First-principles data

Calculations on oxygen vacancy (V_O) in the vicinity of the GeO$_{2}$/Ge(111) interface (1.4 Å deep in the a-GeO$_{2}$ layer measured from interface 1, bonded to 2 Ge) with DFT-HSE06 (remark: one site in one model; one charge is only metastable; not converged with the cell's size; this method missed its lab check; includes rebonding) yield a vertical level above valence band of Ge (charge +1 to 0) of 0.80 eV, a relaxation energy after the vertical transition (charge +1 to 0) of 2.32 eV and a mass-weighted displacement ΔQ between the charge states (+1/0) of 16.2 amu^½ Å.

With DFT-HSE06, we obtain for a vacant Ge site near the boundary between HfO$_{2}$ and a Ge(001) substrate (at a depth of 7.5 Å in the Ge from interface 1, between its upper (001) surface and HfO$_{2}$, site bound to 4 Ge) (remark: one site in one model; one charge is only metastable; includes a wider rearrangement of the stack; a nearby site is lower; a lower state of another sort isn't counted; this method missed its lab check; includes rebonding) a vertical level above valence band of Ge (charge +1 to 0) of -0.12 eV, a relaxation energy after the vertical transition (charge +1 to 0) of 0.23 eV, a vertical level above valence band of Ge (charge 0 to +1) of -0.51 eV, a relaxation energy after the vertical transition (charge 0 to +1) of 0.15 eV and a mass-weighted displacement ΔQ between the charge states (+1/0) of 4.2 amu^½ Å.